Simulation summary

Crystal, Space group, Functional, Shear elastic modulus [GPa], Young's modulus E [GPa], expt.
VNbSrNaO6, P2_1, DFT (r2SCAN), 86, 207, -
Ti3Li2NaH3F18, P1, DFT (r2SCAN), 14, 30, -
Cu2PtCo2, Cmmm, DFT (r2SCAN), 82, 216, -
NiF2, Pbcn, r²SCAN+rVV10, 47, 125, "NiF2 (rutile, P42/mnm): shear modulus = 45.9 GPa (300 K, Hill average from single-crystal elastic constants, ultrasonic pulse)"